DFT results

| Formula | Case | Theory | Remark | Result |
|---|---|---|---|---|
| Si(100)-(2×1), with one H on each dimer atom | surface Si atom (bonded to 3 Si, and to Si of the adsorbate; level with the adsorbate-free surface's top heavy atom) beside the adsorbed product of the step Si-H* + Si2Cl6 → Si-Si(SiCl3)Cl2* + HCl (SiCl3 = trichlorosilyl), coverage 0.85 per nm² | PBEsol ΔSCF on r²SCAN+rVV10 geometries | its lab check passed, but had no case like this; the product may have lower forms | core-level Si 2p3/2 binding energy (from the vacuum level of the adsorbate-free surface, calibrated to one measured line) 104.19 eV; core-level Si 2p3/2 binding-energy shift (relative to the substrate's own line) 0.20 eV |
| bare α-quartz SiO2(0001), closed by siloxane bridges | - | PBEsol ΔSCF on r²SCAN+rVV10 geometries | its lab check passed, but had no case like this | core-level Si 2p3/2 binding energy (interior line, about 4 Å deep, from the vacuum level, calibrated to one measured line) 108.74 eV; core-level O 1s binding energy (interior line, about 4 Å deep, from the vacuum level, calibrated to one measured line) 538.28 eV |